Simulation summary

Compound & System & Functional & Remark & Effective coordination number of Si & Mean bond length of Si [Å] & Effective coordination number of Zr & Mean bond length of Zr [Å] & Effective coordination number of O & Mean bond length of O [Å] \\
\hline
polar orthorhombic (Pca21) ZrO2 with Si on 6.25% of the cation sites & (111) film at -2% biaxial strain, one quasi-random Zr30Si2O64 cell & r2SCAN+rVV10 & the polar phase is strongly distorted & 4.9 & 1.734 & 6.4 & 2.119 & 3.0 & 2.074 \\